Calculated properties

Q: What does BEEF-vdW give for tetragonal AgGaHg2Te4 in I-42m, No. 121 (remark: without LO-TO splitting)?
A: The maximum zone-center phonon frequency (no LO-TO splitting) is 170 cm⁻¹.